Computed values

Compound	System	Method	Remark	ΔE_ads (negative for stable adsorption) [eV]
SiH2I2/Mo3Si(110) (Si termination, PF3 precoverage 3.7 nm⁻²)	cell cross-section 1.35 nm^2	r2SCAN+rVV10//rev-vdW-DF2	the same calculation in rev-vdW-DF2 missed its lab check on clean surfaces; the layer rearranges into a higher form than its reference, and a lower one may exist	-0.97